r2SCAN+rVV10 predicts that Pd substituting for S (Pd_S) in SO₃ (P2₁/c, #14) (1 in 8) (remark: doubtful: two programs disagree under rev-vdW-DF2) has an average nearest-neighbor distance at the 2-coordinate dopant site of 1.805 Å.
r²SCAN predicts that S substituting for O (S_O) in Ba₂FeNbO₆ (Fm3̄m, #225) (1 in 24) (remark: not the ground state) has an average nearest-neighbor distance at the 2-coordinate dopant site of 2.364 Å and a relative change in volume per atom of 4.959 %.
r2SCAN+D3(BJ) gives Se substituting for I (Se_I) (next to 2 I) in SbI₃Cl₈ (P1̄, #2) (16.7% Se) an average nearest-neighbor distance at the 2-coordinate dopant site of 2.483 Å and a relative change in volume per atom of 0.630 %.
r²SCAN predicts that Se substituting for O (Se_O) in Ba₂YAuO₆ (Fm3̄m, #225) (1 in 24) has an average nearest-neighbor distance at the 2-coordinate dopant site of 2.426 Å and a relative change in volume per atom of 3.994 %.
HSE predicts that S substituting for O (S_O) (site 3 of 4) in MgSnGe₂O₇ (C2, #5) (4.76% S) has an average nearest-neighbor distance at the 2-coordinate dopant site of 2.149 Å and a relative change in volume per atom of 2.074 %.
r²SCAN predicts that As substituting for O (As_O) in double perovskite Sr₂AlTaO₆ (Fm3̄m, #225) (1 in 24) has an average nearest-neighbor distance at the 2-coordinate dopant site of 2.370 Å and a relative change in volume per atom of 6.926 %.
r2SCAN+rVV10 predicts that Sb substituting for Hg (Sb_Hg) in HgO (P3₂21, #154) (1 in 12) (remark: doubtful) has an average nearest-neighbor distance at the 2-coordinate dopant site of 2.059 Å and a relative change in volume per atom of -1.906 %.
HSE gives I substituting for Cl in cubic perovskite TlMnCl3 (Pm-3m) (1 in 18) an average nearest-neighbor distance at the 2-coordinate dopant site of 2.788 Å and a relative change in volume per atom of 2.769 %.